r2SCAN predicts that interstitial Na in bixbyite In2O3 (Ia-3) (in the lowest form on its migration path) (remark: a rival form or path lies close; not checked against measurements) has a minimum principal component of the elastic dipole tensor, charge state +1, Fermi level at the valence band maximum (positive for expansion) of 8.4 eV, a middle principal elastic dipole moment at charge +1, Fermi level at VBM (sign convention: positive expands the crystal) of 8.4 eV and a largest principal elastic dipole component, q = +1, Fermi level referenced to and set at the VBM (positive sign for lattice dilation) of 8.7 eV.

PBE0-D3(BJ)//ωB97X-D3(BJ) predicts that the gas-phase silylation CoCp2 + SiH4 → Co(SiH3)Cp + CpH (remark: not checked against measurements) has an enthalpy of activation at 298 K relative to the separated reactants on the quartet path of 135.1 kJ/mol.

RPBE on r2SCAN geometries gives Al on Ta's site in amorphous Ru50Ta50 (mean over sites) (remark: not checked against measurements; a learned potential made the glass; only 2 sites gave a value) an energy of substitution with Al and Ta chemical potentials taken from the bulk elements of -0.23 eV.

rev-vdW-DF2 gives SiF3N(CH3)2_ads → SiF2N(CH3)2_ads + F_ads on silicon-terminated TaSi2(10-12) (remark: not checked against measurements) an energy change of the surface reaction, each species adsorbed on its own of -0.78 eV.